DFT results

Formula & Functional & Remark & Nearest-neighbour distance from adsorbate Rh to surface Rh [angstrom] & Smallest bond length between C of the adsorbate and Rh of the surface [angstrom] & Smallest bond length between H of the adsorbate and Rh of the surface [angstrom] & Maximum C–C bond distance in the adsorbate [angstrom] & d_Rh–H of the adsorbed species [angstrom] & Longest intra-adsorbate C-H bond length [angstrom] \\
\hline
Rh(cyclo[CH2CH2CHCHCH2CHCHCH])(EtCp) adsorbed on Rh(100) & rev-vdW-DF2 & a bond is so stretched that an adsorbate may be little more than its pieces & 2.59 & 2.11 & 1.85 & 1.54 & 1.96 & 1.17 \\